[DFT-r2SCAN] Al5Rh4Co in P4/m: ρab (phonon-limited, 300 K) = 5.605 μΩ-cm, phonon contribution to the c-axis resistivity at 300 K = 5.425 μΩ-cm, total EPC strength λ = 0.100, electron mean free path λ (300 K) = 52.14 nm
[DFT-PBEsol] CuRu4Ti3 in R-3m, same cell size and shape as Ti3Ru4Al: ρab (phonon-limited, 300 K) = 31.85 μΩ-cm, phonon contribution to the c-axis resistivity at 300 K = 37.56 μΩ-cm, total EPC strength λ = 0.504, electron mean free path λ (300 K) = 5.141 nm
[DFT-PBEsol] Cu3PtSr2 in R-3m, same cell size and shape as Sr2PtPd3: ρab (phonon-limited, 300 K) = 63.77 μΩ-cm, phonon contribution to the c-axis resistivity at 300 K = 37.24 μΩ-cm, total EPC strength λ = 0.407, electron mean free path λ (300 K) = 5.185 nm
[DFT-r2SCAN] Mo2GaC MAX phase in P63/mmc: ρab (phonon-limited, 300 K) = 25.11 μΩ-cm, phonon contribution to the c-axis resistivity at 300 K = 73.91 μΩ-cm, total EPC strength λ = 0.872, electron mean free path λ (300 K) = 3.188 nm